Formula & Space group & System & Theory & Remark & Highest-frequency Γ mode without LO–TO splitting [cm⁻¹] \\
\hline
InBiO4 & Cmmm & +0.75% biaxial strain parallel to (001) & SevenNet-l3i5 (machine-learned potential) & without LO-TO splitting & 592 \\